Calculated properties

According to r²SCAN, a C_i center in monoclinic hafnium dioxide (charge +4) (remark: such values missed their lab check) has an O 1s XPS BE shift vs. pristine bulk in the initial-state approximation (single atom 1.4 Å from the defect centre, 4th highest in value of 4 environments at this distance) of 2.31 eV, an initial-state O 1s core-level shift (CLS, binding-energy scale) from the perfect lattice for one atom in the shell 1.4 Å from the defect center, ranked 3rd of the shell's 4 site classes by decreasing value of 2.37 eV, an oxygen 1s initial-state chemical shift in binding energy, referenced to the perfect lattice, for the atom with the 2nd highest value among 4 distinct kinds lying 1.4 Å from the centre of the defect of 2.55 eV, an initial-state O 1s BE shift vs. pristine bulk (one atom at 1.4 Å from the defect center, highest-valued of 4 distinct environments there) of 2.68 eV, an initial-state O 1s core-level shift (CLS, binding-energy scale) from the perfect lattice for one atom in the shell 2.9 Å from the defect center, ranked 3rd of the shell's 3 site classes by decreasing value of 0.59 eV and an oxygen 1s initial-state chemical shift in binding energy, referenced to the perfect lattice, for the atom with the 2nd highest value among 3 distinct kinds lying 2.9 Å from the centre of the defect of 0.69 eV.
At the r²SCAN level, the Zr_Si-H_i associate in α-quartz silicon dioxide (charge -1) (remark: such values missed their lab check) shows a defect-induced change in the 1s binding energy of one oxygen atom 1.9 Å from the center of the defect (initial-state model, relative to the perfect crystal) of -2.24 eV, a defect-induced change in the 1s binding energy of one oxygen atom 2.0 Å from the center of the defect (initial-state model, relative to the perfect crystal) of -1.98 eV, a defect-induced change in the 1s binding energy of one oxygen atom 2.6 Å from the center of the defect (initial-state model, relative to the perfect crystal) of -1.43 eV, an initial-state O 1s core-level binding-energy shift relative to the perfect crystal (single atom 2.7 Å from the defect center, lower value of the 2 inequivalent sites at that distance) of -1.64 eV, an initial-state chemical shift of the oxygen 1s binding energy, referenced to the perfect lattice, for the atom with the higher value of 2 distinct kinds lying 2.7 Å from the centre of the defect of -1.50 eV and a defect-induced change in the 1s binding energy of one oxygen atom 2.8 Å from the center of the defect (initial-state model, relative to the perfect crystal) of -0.67 eV.